r2SCAN+rVV10 predicts that the reaction As-Se + H2 → As-H + H-Se of one molecule with one As-Se bond in non-crystalline As2Se3 (product state for one 2.44 Å As–Se bond chosen for a low-energy transition state, attacked As bonded to 3 Se, leaving Se bonded to 2 As with a bond angle of 84°) (remark: a learned potential made the glass) has a distance from the attacked As to the leaving Se of 3.83 Å, a distance from the attacked As to the molecule's attacking H of 1.53 Å, a distance from the molecule's attacking H to the transferred H of 2.63 Å and a distance from the leaving Se to the transferred H of 1.49 Å.